Q: What does r2SCAN meta-GGA give for the (001) surface of In11S16 (P-4m2)?
A: The E_vac − EF is 4.4 eV.

Q: What does DD-r²SCANH with spin-orbit coupling give for monoclinic lanthanum oxyorthosilicate?
A: The minimum direct energy gap less the fundamental gap with the dielectric-dependent hybrid DD-r²SCANH is 0.06 eV.

Task: estimate the r²SCAN+rVV10 result for MgSb3O6 (R-3).
Answer: calculated energy band gap 0.0 eV

Q: What does PBE0 give for Na₃Sr₂SbO₆ (C2/m, no. 12)?
A: The magnetization M is 0.0 μB/atom.

Task: estimate the an independent-particle absorption spectrum (r²SCAN, shifted to HSE06's gap) result for AgMgInSe₃ (Cm, no. 8).
Answer: calculated absorption onset relative to the band gap 0.19 eV, double refraction for 589 nm light 0.152 and optical constant n at 589 nm 2.71

Task: estimate the r²SCAN, from the optical spectrum result for Sb₃SiSe₆ (R3, no. 146).
Answer: free-carrier plasma energy 1.95 eV

Task: estimate the r2SCAN meta-GGA result for Rb2CrO4 (Pnma).
Answer: rigidity modulus 14 GPa and tensile modulus 36 GPa

Q: What does r2SCAN meta-GGA give for Sc4CoNi2 (I4/mmm) (no spin)?
A: The formation energy per atom is -0.3 eV atom⁻¹.

Q: What does r2SCAN meta-GGA give for LaCu₆Si₂ (P4/mmm, no. 123)?
A: The magnetization M is 0.0 μB/atom.

Task: estimate the r²SCAN+U+rVV10 result for the (021) surface of RhBr3 (Pnma).
Answer: surface energy 0.1 J m⁻²

Q: What does r2SCAN meta-GGA give for Hf₂Ni₂Rh₄B (I4/mmm, no. 139)?
A: The formation energy per atom is -0.8 eV atom⁻¹.

Task: estimate the r2SCAN meta-GGA result for Cu₂HgSiS₄ (Pmn2₁, no. 31).
Answer: density 5.23 g/cm³, formation energy with respect to competing phases -2 meV/atom and cohesive energy per atom 3.59 eV atom⁻¹
In experiments on it, the density is 5.218 g/cm³ (wurtz-stannite, 300 K, X-ray).

Task: estimate the r²SCAN+rVV10 result for a (11-1)-oriented Ba₃LaO₄ surface (C2/m, no. 12).
Answer: surface energy 0.6 J m⁻²

Task: estimate the r2SCAN meta-GGA result for PtSnS (Pca2₁, no. 29).
Answer: magnetization M 0.0 μB/atom

Q: What does r²SCAN+rVV10 give for Bi₂MgNb₂O₉ (I4/mmm, no. 139)?
A: The density is 7.08 g/cm³, the formation energy with respect to competing phases is 178 meV/atom and the cohesive energy per atom is 5.57 eV atom⁻¹.

Q: What does HSE06 hybrid DFT give for Mg2CoTa2O8 (C2/c)?
A: The calculated min. direct gap is 4.42 eV and the calculated fundamental gap including spin–orbit effects is 4.28 eV.